an optimally tuned hybrid (PBE-based, with a spin-orbit correction) predicts that defect chalcopyrite ZnGa₂S₄ has a calculated lowest direct band gap minus fundamental band gap from the optimally tuned hybrid of 0.00 eV.
an optimally tuned hybrid (PBE-based, with a spin-orbit correction) gives BaCa₂In₆O₁₂ (P6̄, no. 174) a calculated lowest direct band gap minus fundamental band gap from the optimally tuned hybrid of 0.01 eV.
an optimally tuned hybrid (PBE-based, with a spin-orbit correction) gives CuCdAlTe₃ (C222₁, no. 20) a calculated lowest direct band gap minus fundamental band gap from the optimally tuned hybrid of 0.00 eV.
an optimally tuned hybrid (PBE-based, with a spin-orbit correction) predicts that KBiO₂ (C2/c, no. 15) has a calculated lowest direct band gap minus fundamental band gap from the optimally tuned hybrid of 0.00 eV.
an optimally tuned hybrid (PBE-based, with a spin-orbit correction) gives Al2SeS2 (I41md) a calculated lowest direct band gap minus fundamental band gap from the optimally tuned hybrid of 0.09 eV.
an optimally tuned hybrid (PBE-based, with a spin-orbit correction) predicts that CuTaO₃ (C2/m, no. 12) has a calculated lowest direct band gap minus fundamental band gap from the optimally tuned hybrid of 0.07 eV.
an optimally tuned hybrid (PBE-based, with a spin-orbit correction) gives wurtzite-stannite Cu₂HgSiS₄ a calculated lowest direct band gap minus fundamental band gap from the optimally tuned hybrid of 0.00 eV.
an optimally tuned hybrid (PBE-based, with a spin-orbit correction) gives Bi2Zr4O11 (C2/c) a calculated lowest direct band gap minus fundamental band gap from the optimally tuned hybrid of 0.21 eV.
an optimally tuned hybrid (PBE-based, with a spin-orbit correction) predicts that Tl₄V₂O₇ (P3̄m1, no. 164) has a calculated lowest direct band gap minus fundamental band gap from the optimally tuned hybrid of 0.02 eV.
an optimally tuned hybrid (PBE-based, with a spin-orbit correction) gives Rb₂SnTe₅ (I4/mcm, no. 140) a calculated lowest direct band gap minus fundamental band gap from the optimally tuned hybrid of 0.03 eV.
an optimally tuned hybrid (PBE-based, with a spin-orbit correction) gives orthorhombic Cu₂ZnSiSe₄ a calculated lowest direct band gap minus fundamental band gap from the optimally tuned hybrid of 0.00 eV.
an optimally tuned hybrid (PBE-based) gives ScAlCO (R-3m) a calculated lowest direct band gap minus fundamental band gap from the optimally tuned hybrid of 1.13 eV, an optimally tuned short-range exact-exchange fraction of 16.3 % and a quadratic spread of the Wannier function used to tune the functional of 2.40 Å².
an optimally tuned hybrid (PBE-based, with a spin-orbit correction) gives spinel MgSc2Se4 (Fd-3m) a calculated lowest direct band gap minus fundamental band gap from the optimally tuned hybrid of 0.00 eV.
an optimally tuned hybrid (PBE-based, with a spin-orbit correction) predicts that BaCuScS₃ (Cmcm, no. 63) has a calculated lowest direct band gap minus fundamental band gap from the optimally tuned hybrid of 0.24 eV.
an optimally tuned hybrid (PBE-based, with a spin-orbit correction) gives Ag₂AlBS₄ (I4̄, no. 82) a calculated lowest direct band gap minus fundamental band gap from the optimally tuned hybrid of 0.21 eV.
an optimally tuned hybrid (PBE-based, with a spin-orbit correction) gives RaAg₂GeS₄ (I4̄2m, no. 121) a calculated lowest direct band gap minus fundamental band gap from the optimally tuned hybrid of 0.61 eV.